Calculated properties

With HSE06 hybrid DFT, we obtain for F_O in amorphous In-Ga-Zn-O (In:Ga:Zn = 4:2:3) (O site initially coordinated by four In (2.09, 2.19, 2.24, 2.28 Å), Fermi level at the CBM, chemical potentials from ½F₂ and ½O₂) (remark: a learned potential made the glass; not checked against measurements; one site in one model) an E_f (q = +1) of -1.52 eV and an E_f (q = -1) of -0.07 eV.

Calculations on atomic C adsorbed on Si-terminated C54-TiSi2(111) with optB88-vdW//rev-vdW-DF2 (remark: the same calculation in rev-vdW-DF2 missed its lab check; the surface itself rearranges) yield a formation energy relative to CH₄(g) and H₂(g) of 1.49 eV.

With RPBE//rev-vdW-DF2, we obtain for SiH on the Co/Si-terminated (100) surface of CoSi (remark: the same calculation in rev-vdW-DF2 missed its lab check) a formation energy relative to SiH₄(g) and H₂(g) of -0.12 eV.

Calculations on hfac adsorbed on Ir(111) (hfac: hexafluoroacetylacetonate) with r2SCAN+rVV10//rev-vdW-DF2 (remark: the same calculation in rev-vdW-DF2 missed its lab check) yield an E_form using H₂O, CH₄, HF and H₂ gases as references of 8.78 eV.

Calculations on Ni(iPr-amd) adsorbed on Ni/Si-terminated NiSi(111) (iPr-amd: N,N'-diisopropylacetamidinate) with rev-vdW-DF2 (remark: this method missed its lab check) yield a formation energy ΔEf with respect to solid nickel and gaseous CH₄, NH₃ and H₂ of 4.15 eV.

Calculations on NH₂NH on W(110) with RPBE//rev-vdW-DF2 (remark: the same calculation in rev-vdW-DF2 missed its lab check) yield a formation energy relative to NH₃(g) and H₂(g) of 0.39 eV.

Calculations on cyclo[CH(SiH2)CHCHCHCH] adsorbed on Si-terminated hexagonal MoSi2(10-11) with rev-vdW-DF2 (remark: this method missed its lab check) yield a formation energy relative to SiH₄(g), CH₄(g) and H₂(g) of 4.20 eV.

Calculations on CH₃NC(CH₂)NCH₃ adsorbed on the Si-terminated CoSi₂(111) surface precovered with 16.1 Si atoms/nm² (periodic surface cell of 1.12 square nanometres) with optB88-vdW//rev-vdW-DF2 (remark: the same calculation in rev-vdW-DF2 missed its lab check on clean surfaces) yield a formation energy relative to CH₄(g), NH₃(g) and H₂(g) of 3.82 eV and a ΔE_ads relative to the clean surface (positive = weaker adsorption) of 0.32 eV.